DFT results

When Y$_{3}$PdAg$_{2}$ in P4/mmm is calculated with DFT-PBEsol, the lowest zone-centre optic mode frequency (negative when imaginary) is 59.77 1/cm.

When SrBi$_{2}$ZrO$_{6}$ in R3 (at 6 gigapascals) is calculated with DFT-PBEsol, the lowest zone-centre optic mode frequency (negative when imaginary) is 97.88 1/cm, the direction-averaged optical dielectric constant is 5.912, the long-wavelength index of refraction (isotropic average) is 2.432 and the birefringence (n$_{e}$ − n$_{o}$) is -0.108.

We ran PET-OMat-S+D3(BJ) (machine-learned potential) on ScTaO$_{4}$ in C2/c ((001) biaxial strain, ε$_{∥}$ = -3.6%, ε$_{⊥}$ = 0) and found that its lowest zone-centre optic mode frequency (negative when imaginary) is -26.74 1/cm.

We ran DFT-r2SCAN on AgAuZnGeTe$_4$ in #82 (on the lattice of AgAuCdGeTe4) and found that its lowest zone-centre optic mode frequency (negative when imaginary) is 23.48 1/cm.

When In$_{2}$BSb$_{3}$ in I$\bar{4}$m2 is calculated with PET-OMAD-S (machine-learned potential), the lowest zone-centre optic mode frequency (negative when imaginary) is 36.38 1/cm.

When HSbS$_{2}$ in C2/m (+2.4% biaxial strain parallel to (010)) is calculated with BEEF-vdW, the lowest zone-centre optic mode frequency (negative when imaginary) is -44.21 1/cm.

We ran r2SCAN+D3(BJ) on C$_{6}$Br$_{4}$O$_{6}$Ru$_{2}$ in C2/m (at 0.5 gigapascals) and found that its lowest zone-centre optic mode frequency (negative when imaginary) is 36.72 1/cm.

We ran PET-MAD-S 1.6 (machine-learned potential) on LuTaS$_{4}$ in C2/c (ε_[001] = +1%, uniaxial) and found that its lowest zone-centre optic mode frequency (negative when imaginary) is 69.35 1/cm.

We ran PET-OMAD-S (machine-learned potential) on Cd$_{5}$MgS$_{4}$Se$_{2}$ in P$\bar{3}$m1 and found that its lowest zone-centre optic mode frequency (negative when imaginary) is 41.14 1/cm.

We ran SevenNet-0 (machine-learned potential) on Co$_{2}$GaBiO$_{6}$ in R3 (remark: not the ground state) and found that its lowest zone-centre optic mode frequency (negative when imaginary) is 98.95 1/cm.

We ran DFT-r2SCAN on chalcopyrite ZnSnAs$_{2}$ (uniaxial [001] strain of -2.4%, laterally clamped) and found that its lowest zone-centre optic mode frequency (negative when imaginary) is 63.30 1/cm.

We ran MEAM (force field) on Fe$_{2}$Co in I4/mmm and found that its lowest zone-centre optic mode frequency (negative when imaginary) is 256.0 1/cm.